## cubic NbVCl₆ (Fm-3m, No. 225)
DFT-r2SCAN results
density: 2.583 g/cm³
mean distance to the nearest neighbour: 2.410 Å
lattice constant a: 9.715 Å
mean distance from the Cl site to its 2 nearest neighbours: 2.429 Å

## Sc5Ga3 (P4/mmm)
DFT-PBEsol results
density: 4.595 g/cm³
mean distance to the nearest neighbour: 2.886 Å
lattice constant a: 3.133 Å
lattice constant c: 15.98 Å
mean distance from the Ga site to its 12 nearest neighbours: 2.970 Å